DFT results

| formula | symmetry | system | method | theoretical bandgap [eV] | experimental value |
|---|---|---|---|---|---|
| Cd3Zn2S3Se2 | R3m | (11-20) surface plane, 6.1 Å thick film | AM05 | 2.07 | - |
| lanthanum yttriate (LaYO3) | P3m1 | - | PBE0@PBE | 6.67 | - |
| Mg3Zn2CdO6 | P31m | (10-10) surface plane, 10.0 Å thick film | PBEsol | 1.76 | - |
| YMn2GeC | Cmcm | - | PBEsol | 0.00 | - |
| potassium hexafluoroarsenate(V) (KAsF6) | R-3 | (11-20) surface plane, 7.4 Å thick film | HSE06@PBE | 8.12 | - |
| SnGeO4 | I-4m2 | - | HSE06@PBE | 3.09 | - |
| α-tin(II) sulfide | Pnma | (010) surface plane, 6.0 Å thick film | HSE06 | 1.33 | bulk SnS (orthorhombic, Pnma): band gap 1.08 eV (single crystal, 300 K, indirect, optical absorption) |
| ScAlN2 | P4/mmm | (110) surface, 8.5 Å film | HSE06 | 2.55 | - |
| gallium bismide (GaBi) | - | (110) thin film, thickness ≈ 9 Å, As substituted for the outermost Bi | HSEsol | 0.44 | - |
| In3NP2 | P3m1 | (11-20) surface, 7.9 Å film | HSE06+D3(BJ) | 1.46 | - |
| Ti3CN2 | Immm | (001) surface plane, 4.5 Å thick film | r²SCAN | 0.00 | - |
| PbCdSSe | P3m1 | (11-20) surface plane, 6.1 Å thick film | HSE06@PBE | 1.76 | - |